ScCdInO4 (R3m), at 7.5 GPa
functional: DFT-PBEsol
a: 3.398 Å
unit-cell edge length c: 27.32 Å
density: 6.132 g cm⁻³
nearest-neighbor distance averaged over all atoms: 2.070 Å

TaNbP2 (Imm2)
functional: PET-MAD-S 1.6 (machine-learned potential)
modulus of rigidity (Hill average): 97.85 GPa
polycrystalline Young's modulus (Hill): 246.4 GPa
isotropic Poisson ratio (VRH): 0.259
polycrystalline longitudinal elastic wave velocity v_l: 5.848 km/s
v_t (polycrystal): 3.335 km/s
elastic-constant Debye temperature T_D: 439.3 K

Ag2AuBr3 (P-3m1)
functional: PET-OMat-S (machine-learned potential)
remark: without LO-TO splitting
highest phonon wavenumber at q = 0 (without LO–TO splitting): 118 cm⁻¹

BaCa3 (Fm-3m)
functional: PBE+SOC
polycrystalline longitudinal elastic wave velocity v_l: 3.266 km/s
v_t (polycrystal): 1.818 km/s
elastic-constant Debye temperature T_D: 167.9 K

HfZrB2 (P4/mmm), on the lattice of HfZrC2
functional: DFT (r2SCAN)
N(E) within ~0.2 eV of E_F: 0.478 states/eV per atom
average Fermi velocity: 7.413 10⁵ m/s

Sr2HfTiO6 (P4/mmm)
functional: DFT (r2SCAN)
formation enthalpy: -3.5 eV per atom

CdHg2S3 (Cm)
functional: DFT-PBEsol
average volume per atom: 25 A^3/atom

CdCl2-type CoCl2 (R-3m), +1.6% uniaxial strain along [11-20], other dimensions held
functional: LDA (VWN)
net magnetic moment μ: 1.0 μ_B/atom

Co4CdB4Pb (Cmmm)
functional: DFT-PBE
density: 8.854 g cm⁻³
nearest-neighbor distance averaged over all atoms: 2.098 Å
a: 3.003 Å
unit-cell edge length b: 13.06 Å
unit-cell edge length c: 5.722 Å
average of the 6 shortest interatomic distances from the Co site: 2.124 Å

Y2C2N4O (C2/c), -0.5% biaxial strain in the (001) plane
functional: DFT-PBE
remark: doubtful
conduction-band effective mass: 1.73 m_e

YIn2GaO6 (R3), -2% uniaxial strain along [1-100]
functional: PET-OMat-S+D3(BJ) (machine-learned potential)
average volume per atom: 12 A^3/atom

WReS4, isolated sheet
functional: MS2
N(E) within ~0.2 eV of E_F: 0.521 states/eV per atom